DFT results

formula	symmetry	method	result
I$_{12}$MnV$_{5}$	No. 12	r²SCAN+U+rVV10	mean Bader charge on manganese atoms 1.21 e; mean Bader charge on vanadium atoms 1.22 e; mean Bader charge on iodine atoms -0.61 e
YCoZnGe2	Pmma	HSE06	calculated band gap 0.00 eV
GaNi$_{4}$V	No. 12	r2SCAN	mean Bader basin volume V$_{Bader}$ of V 9.2 Å3; mean Bader basin volume V$_{Bader}$ of Ni 11.7 Å3; mean Bader basin volume V$_{Bader}$ of Ga 11.8 Å3
FeNiRh$_{2}$	No. 139	r2SCAN	Fe 3d orbital occupancy per atom 6.4; centroid of the occupied Fe 3d PDOS (E$_{F}$ = 0) -3.65 eV; Ni 3d orbital occupancy per atom 8.7; centroid of the occupied Ni 3d PDOS (E$_{F}$ = 0) -2.22 eV; Rh 4d orbital occupancy per atom 8.4; centroid of the occupied Rh 4d PDOS (E$_{F}$ = 0) -2.86 eV